With DLPNO-CCSD(T)/CBS//B3LYP-D4 plus ωB97M-V/SMD solvation, we obtain for the reaction of F⁻ with SiH<sub>3</sub>-SiH<sub>3</sub> in water breaking the Si-Si bond (cluster model of Si) (2 further explicit waters, etchant at 1 mol/L, associative path) (remark: this method missed its lab check) a relative Gibbs energy of the post-reaction complex (25 °C, separated reactants as zero) of -44.0 kJ/mol.
Calculations on the HF-assisted hydrolysis of the Si–F bond in Si(OH)<sub>2</sub>F-F in aqueous solution (3 further explicit waters, etchant at 1 mol/L, associative path) with ωB97M-V/C-PCM//B3LYP-D4 (remark: this method missed its lab check) yield a relative Gibbs energy of the post-reaction complex (25 °C, separated reactants as zero) of 37.1 kJ/mol.